Zr3Mn2Au [P4/mmm, tetragonal], neutral antisite manganese on the zirconium sublattice (13-fold site), 24-atom cell by DFT-r2SCAN → density of states within about 0.4 eV of the Fermi energy 0.873 states/eV per atom, spin polarisation near the Fermi level -24.29 %, net spin magnetic moment per cell 21.52 Bohr magnetons, maximum local spin moment 3.981 Bohr magnetons
rock-salt molybdenum monocarbide by DFT-r2SCAN → density of states within about 0.4 eV of the Fermi energy 0.603 states/eV per atom
Mg4AlSn [P4/mmm, tetragonal] by HSEsol → density of states within about 0.4 eV of the Fermi energy 0.293 states/eV per atom
La6IrCoPt2 [R3, rhombohedral], strontium substituting for lanthanum (site 2 of 2), 1 in 24 by DFT-HSE06 → density of states within about 0.4 eV of the Fermi energy 0.603 states/eV per atom
VSnO2 [R-3m], Pb substituting for Sn, 14.3% Pb by TM → density of states within about 0.4 eV of the Fermi energy 0.477 states/eV per atom, spin polarisation near the Fermi level 74.34 %, net spin magnetic moment per cell 13.26 Bohr magnetons, maximum local spin moment 1.770 Bohr magnetons
ordered Mn3Si0.5Ge0.5C [I-42m, tetragonal] by DFT-r2SCAN → density of states within about 0.4 eV of the Fermi energy 0.465 states/eV per atom, spin polarisation near the Fermi level -15.87 %, maximum local spin moment 3.289 Bohr magnetons
ScPt7 [Fm-3m, cubic], palladium substituting for platinum (next to 10 Pt and 2 Sc), 1 in 28 by rMS-RPBEl → density of states within about 0.4 eV of the Fermi energy 0.942 states/eV per atom
L12 VRh3, manganese substituting for vanadium, 1 in 8 by DFT-PBEsol → density of states within about 0.4 eV of the Fermi energy 0.793 states/eV per atom, spin polarisation near the Fermi level 10.92 %, net spin magnetic moment per cell 3.111 Bohr magnetons, maximum local spin moment 3.220 Bohr magnetons
cubic rhenium trioxide [Pm-3m, cubic], nitrogen substituting for oxygen, 8.33% N by DFT-HSE06 → density of states within about 0.4 eV of the Fermi energy 0.161 states/eV per atom
Ta4Ti2SnPb [C2, monoclinic] by r²SCAN+SOC → density of states within about 0.4 eV of the Fermi energy 1.056 states/eV per atom
SrAgCuSi2 [I-4m2, tetragonal], platinum substituting for silver, 1 in 5 by vdW-DF3-opt2 → density of states within about 0.4 eV of the Fermi energy 0.352 states/eV per atom
VMnGa [I4mm, tetragonal] by r²SCAN+SOC → density of states within about 0.4 eV of the Fermi energy 0.768 states/eV per atom